DFT results

Within transition-state theory on optB88-vdW//r2SCAN+rVV10 (no better than guessing on published processes), the initial uptake of bis(ethylbenzene)molybdenum after the inhibitor (dimethylamino)trimethylsilane (100 Pa; a full layer wherever it stays) on bare (100) face of TiN vs. amorphous SiO$_{2}$ with 4.1 OH per nm² (precursor pressure of 10 Pa) (remark: r2SCAN+rVV10 missed its lab check on sticking probabilities; first steps on ideal surfaces, not a film's selectivity; one patch of a glass that a learned potential made; the limits are for a further step that takes 1 s or no time; the slab has a lower form; this approach missed its lab check on selectivity; uptake on SiO2 is rough; uptake on TiN(100) may be too high) is found to have a log₁₀ of uptake rate on TiN(100) over SiO$_{2}$ (lower limit, 150 °C) of 33.8, a log₁₀ of uptake rate on TiN(100) over SiO$_{2}$ (lower limit, 250 °C) of 27.3, an upper limit of lg(R_TiN(100)/R_SiO$_{2}$) at T = 150 °C of 46.2 and an upper limit of lg(R_TiN(100)/R_SiO$_{2}$) at T = 250 °C of 37.1.